Ta17Se4S3 [Pm] by r2SCAN -> magnetic moment 0.0 μB per atom
La$_{2}$Zn$_{2}$O$_{2}$Te$_{2}$Se (118) surface [I$\bar{4}$m2] by r2SCAN -> surface formation energy 0.7 J/m²
RhAsSe [P2$_{1}$] by r2SCAN+rVV10 -> magnetic moment 0.0 μB per atom
Sc8ThN9 [I4/mmm] by r2SCAN -> magnetic moment 0.0 μB per atom
CaMg$_{2}$AsP [P2/c] by r2SCAN -> enthalpy of formation -1.1 eV atom⁻¹
Ca$_{3}$BiBO$_{3}$ [P6$_{3}$/mmc] by r2SCAN -> average volume per atom 19 Å^3/atom
magnesium zinc oxide MgZnO$_{2}$ [P4/nmm], (001) facet by r2SCAN -> ionisation energy 5.1 eV
Ag5Al6O12 [P-62m] by r2SCAN -> density ρ 5.75 g/cc, decomposition energy ΔE$_{d}$ (compound minus competing phases) 46 meV/atom, atomization energy per atom 5.26 eV atom⁻¹, electronic density of states at the Fermi level N(E$_{F}$) 0.25 per eV per atom
rubidium tungsten oxide Rb$_{3}$W$_{2}$O$_{8}$ [C2/m] by r2SCAN -> calculated E$_{gap}$ 1.3 eV
Li$_{2}$Ca$_{2}$IF$_{5}$ [P4/nmm] by r2SCAN -> enthalpy of formation -3.4 eV atom⁻¹
intermetallic MnNi$_{2}$Pd$_{3}$ [P$\bar{3}$m1] by r2SCAN -> average volume per atom 14 Å^3/atom
Bi$_{2}$SeS$_{2}$ [R$\bar{3}$m] by r2SCAN+rVV10 -> density ρ 6.85 g/cc, decomposition energy ΔE$_{d}$ (compound minus competing phases) 42 meV/atom, atomization energy per atom 3.18 eV atom⁻¹
sodium cobalt oxide Na$_{2}$Co$_{5}$O$_{10}$ [P$\bar{1}$] by r2SCAN+U+rVV10 -> enthalpy of formation -1.2 eV atom⁻¹
lead copper tungsten oxide PbCu$_{7}$W$_{8}$O$_{32}$ [C2] by r2SCAN+U -> rigidity modulus 36 GPa, Young's modulus (Y) 100 GPa
gallium aluminum oxide GaAl$_{3}$O$_{6}$ [R3] by r2SCAN -> high-frequency dielectric constant ε$_{∞}$ (r2SCAN) 3.28
gallium monotelluride [R3m], gap: HSE06, wavelength: 589, thickness: 500 by r2SCAN with independent particles and HSE06's gap -> spread of the absorption onset energy E$_{onset}$ between polarisations 0.88 eV, linear absorption coefficient at a wavelength of 589 nm 1.03 per μm, maximum theoretical power conversion efficiency (PCE) of a solar absorber layer 500 nm thick 15.1 %, high-frequency dielectric constant ε$_{∞}$ in the independent-particle approximation 8.33; vs measured: GaTe (C2/m): electronic permittivity = 6.2
Ni5Zn8 [I-43m] by LDA -> compression modulus 168 GPa
Na2SrGeS4 [I-42m] by r2SCAN -> enthalpy of formation -1.3 eV atom⁻¹
intermetallic Th$_{3}$Bi [P4/nmm], non-spin-polarized by r2SCAN -> calculated E$_{gap}$ 0.0 eV
NaGdZn6Ni12O32 [Cm] by r2SCAN+U -> rigidity modulus 50 GPa, Young's modulus (Y) 137 GPa
copper sulfide Cu$_{7}$S$_{4}$ [P1] by r2SCAN -> compression modulus 74 GPa
aluminum vanadium oxide Al$_{3}$VO$_{6}$ [P2/c] by r2SCAN+U -> density ρ 4.24 g/cc, decomposition energy ΔE$_{d}$ (compound minus competing phases) 24 meV/atom
Ag$_{5}$ZnBeAl$_{5}$Te$_{12}$ [C2] by HSEsol -> magnetic moment 0.0 μB per atom
BaYCuS3 [Cmcm] by HSE06 -> calculated E$_{gap}$ 2.1 eV